Compound	Space group	Functional	Calculated bandgap energy [eV]
ZnBeSe2	No. 8	DD-r2SCANH with spin-orbit coupling	3.82